{"compound": "wurtzite GaN", "space_group": "P63mc", "system": "Si on N's site, charge -1, C3v symmetry", "method": "HSE06 at r²SCAN's lattice", "average distance between the defect Si atom and 4 neighboring Ga atoms [Å]": 2.197}
{"compound": "GaAs", "system": "Si–S defect pair (Si(As)–S(As)), q = 0, point group Cs", "method": "r2SCAN", "mean Si–Ga distance over 4 neighbors of the defect Si atom in a 64-site cell with one k-point [Å]": 2.372, "mean S–Ga distance over 4 neighbors of the defect S atom in a 64-site cell with one k-point [Å]": 2.491, "net spin magnetic moment [μB]": 0}